Mg3Ni2In4 (C2/m) by r2SCAN meta-GGA => reflectance (450 nm) 66 %, reflectance (550 nm) 66 %, reflectance (633 nm) 68 %, reflectance (650 nm) 69 %
HfPdGa2 (No. 63) by r2SCAN meta-GGA => mean interband ε2 from 800 to 2500 nm 23
Pd5PtZn4 (No. 123) by r2SCAN meta-GGA => resistivity times mean free path along worst axis 12.1 ×10⁻¹⁶ Ω m²
BiIn2TaO8 (No. 65) by r2SCAN meta-GGA => electron mass (along c) 0.25 m_e, electron mass (along a) 0.28 m_e, electron mass (along b) 0.59 m_e
BaAgSi (No. 71) by r2SCAN meta-GGA => mean Bader basin volume (Ba) 28.6 Å³, mean Bader basin volume (Ag) 28.1 Å³, mean Bader basin volume (Si) 27.6 Å³
LaWFe11 (No. 44) by r2SCAN meta-GGA => plasma frequency 2.25 eV, rms Fermi velocity 2.03 ×10⁵ m/s, resistivity times mean free path 22.1 ×10⁻¹⁶ Ω m², lowest plasma frequency 1.98 eV, highest plasma frequency 2.51 eV, resistivity times mean free path along best axis 18.4 ×10⁻¹⁶ Ω m²
CrMnFe2 (No. 99) by r2SCAN meta-GGA => absorption of a small sphere in water (400 to 700 nm) 12 μm²/μm³, absorption of a small sphere in water (700 to 1350 nm) 3.9 μm²/μm³
Zr2Ag3Al2 (No. 65) by r2SCAN meta-GGA => states at the Fermi level per eV per atom of its element (Zr 4d) 0.89, states at the Fermi level per eV per atom of its element (Ag 4d) 0.061, states at the Fermi level per eV per atom of its element (Al 3p) 0.15
CoAl2 (No. 189) by r2SCAN meta-GGA => reflectance (450 nm) 46 %, reflectance (550 nm) 43 %, reflectance (633 nm) 46 %, reflectance (650 nm) 47 %
Ba2Pt5Ag5 (No. 47) by r2SCAN meta-GGA => formation energy -0.43 eV per atom
cesium tetrachlorocuprate (No. 62) by HSE06 hybrid DFT => theoretical least direct gap 2.55 eV
DyMg2Cu9 (P63/mmc) by r2SCAN meta-GGA => bulk modulus 114 GPa
ScMn2Sn2 (No. 139) by r2SCAN meta-GGA => formation energy -0.15 eV per atom
Al2CS (No. 115) by HSE06 hybrid DFT => theoretical least direct gap 2.26 eV, theoretical band gap with spin-orbit coupling 1.18 eV
Tm3Os (No. 62) by r2SCAN meta-GGA => interband ε2 (3 eV) 16, interband ε2 (5 eV) 6.5
La2CuZnAs2O2 (No. 115) by r2SCAN meta-GGA => interband ε2 (0.5 eV) 16, interband ε2 (0.75 eV) 5.9, interband ε2 (1 eV) 3.9, interband ε2 (1.25 eV) 0.83, interband ε2 (1.5 eV) 0.56, interband ε2 (2 eV) 0.76
Pd14PtTe (No. 38) by r2SCAN meta-GGA => mean Bader charge (Pd) -0.02 e, mean Bader charge (Pt) -0.32 e, mean Bader charge (Te) 0.57 e
TmMgGa (No. 189) by r2SCAN meta-GGA => mean Bader charge (Tm) 1.40 e, mean Bader charge (Mg) 1.42 e, mean Bader charge (Ga) -2.81 e
YPd8In2 (C2/m) by r2SCAN meta-GGA => permittivity at 633 nm (ε1) -4.7, permittivity at 633 nm (ε2) 18
Y6SnSb2 (No. 189) by r2SCAN+rVV10 => site moments (Sn) -0.06 μB
ScNi9Al2 (No. 123) by r2SCAN meta-GGA => states at the Fermi level 0.59 per eV per atom
Y3AuO (Cmcm) by r2SCAN meta-GGA => reflectance (450 nm) 41 %, reflectance (550 nm) 50 %, reflectance (633 nm) 53 %, reflectance (650 nm) 54 %
Bi2TeSe2 (No. 71) by r2SCAN+rVV10 => formation energy -0.28 eV per atom [measured: Bi2TeSe2 (R-3m): formation enthalpy -128 kJ/mol, or -0.265 eV/atom]
BaLa3In4 (No. 51) by r2SCAN meta-GGA => nearest neighbours (La–In) 3.35 Å, nearest neighbours (Ba–In) 3.60 Å